First-principles data

MnCo3B2(110) surface (Fmm2, No. 42), 5.4 Å film | r²SCAN | magnetic moment: 1.22 μB/atom
TaMn2Si (Fm-3m), neutral Ta vacancy, 32-atom cell, from the pure elements | r²SCAN | ΔE_f: 0.90 eV
MgTlF3 fluoroperovskite, substitutional zinc impurity at the thallium site, 1 in 8 | HSE06 | calculated largest eigenvalue gap in the neighborhood of the Fermi level: 2.263 eV | calculated highest occupied to lowest unoccupied eigenvalue gap: 1.837 eV | total spin magnetic moment of the cell: 1 μ_B | largest single-site spin moment (m_max): 0.349 μ_B
Sc3MnAl3Si2 (P31m, No. 157), neutral scandium vacancy defect, 27-atom cell | r2SCAN+rVV10 (remark: not the ground state; doubtful) | total spin magnetic moment of the cell: 6.811 μ_B
NbRh (P4/mmm, No. 123), substitutional silver impurity at the rhodium site, 1 in 16 | HSE03 | density of states N(E) averaged over approximately E_F ± 0.4 eV: 0.696 states/eV per atom
AlB2-type TiB2, substitutional bromine impurity at the boron site, 1 in 16 | rSCAN | density of states N(E) averaged over approximately E_F ± 0.4 eV: 0.357 states/eV per atom
Zr2Ir3PtSi4 (P-4m2, No. 115) | r²SCAN | lattice parameter along the a axis: 3.970 angstrom | lattice parameter c: 10.01 angstrom
Al4PSb3 (R3m) | r²SCAN | lattice parameter along the a axis: 4.245 angstrom | lattice parameter c: 41.68 angstrom
BaCa4Te3Se2 (Cm) | PBEsol | calculated bandgap energy: 1.38 eV
Pb7S5SeTe (Cm, No. 8), neutral sulfur vacancy defect (site 2 of 5), 42-atom cell | HSE06 | mean outward NN displacement Δr around the defect: -0.071 angstrom | largest host-atom relaxation distance: 0.107 angstrom
In8Sn (I4/mmm), (001) surface, 7.5 Å film | r²SCAN | work function: 4.03 eV
PdSnSe4 (P2/m, No. 10), nanosheet, 1 layer | LDA | calculated bandgap energy: 0.44 eV
Hf3Ta2NbC6 (P-1, No. 2), neutral tantalum vacancy defect, 24-atom cell | r²SCAN | mean outward NN displacement Δr around the defect: 0.086 angstrom | largest host-atom relaxation distance: 0.098 angstrom
In3Al3PAs5 (Pm, No. 6), substitutional zinc impurity at the aluminum site (next to 3 As and 1 P), 1 in 6 | HSE06 (remark: doubtful: it includes the strain energy of another functional's geometry) | energy of substitution: 1.38 eV
Sr3Rh8B6 (Fmmm, No. 69), neutral rhodium vacancy defect (site 3 of 3), 34-atom cell | r²SCAN | mean outward NN displacement Δr around the defect: -0.016 angstrom | largest host-atom relaxation distance: 0.051 angstrom
Cu2PdCo4Pt (P4/mmm, No. 123) | r²SCAN | magnetic moment: 1.07 μB/atom
TiWCu (P4/nmm, No. 129) | rMS-RPBEl | density of states N(E) averaged over approximately E_F ± 0.2 eV: 0.503 states/eV per atom
Ag6GaSn (P4/mmm, No. 123), substitutional cadmium impurity at the silver site (next to 8 Ag and 4 Ga), 1 in 24 | r²SCAN | energy of substitution: -0.07 eV
Ba3ZrCr2O9 (P-3m1, No. 164), neutral lithium at an interstitial site, 30-atom cell, from the pure elements | r2SCAN+rVV10 | ΔE_f: -0.79 eV
Y3CoAl3Si2 (P31m), neutral Si vacancy, 27-atom cell | vdW-DF-cx | density of states N(E) averaged over approximately E_F ± 0.4 eV: 0.442 states/eV per atom
Nb3Au(110) surface (P4/mmm, No. 123), 9.5 Å film | r²SCAN | work function: 4.38 eV
CsMgBr3 (P63/mmc, No. 194), neutral bromine interstitial, 30-atom cell, from the pure elements | GAM | ΔE_f: 1.11 eV
Ta2NbFe8Ga (P3m1), neutral Ta vacancy (next to 12 Fe, 3 Ga and 1 Nb), 36-atom cell, from the pure elements | PBEsol (remark: doubtful) | ΔE_f: 3.57 eV
Cs2PdS2 (Immm, No. 71), substitutional chlorine impurity at the sulfur site, 1 in 14 | PBE0 | calculated largest eigenvalue gap in the neighborhood of the Fermi level: 2.139 eV | calculated highest occupied to lowest unoccupied eigenvalue gap: 2.139 eV | total spin magnetic moment of the cell: 1 μ_B | largest single-site spin moment (m_max): 0.564 μ_B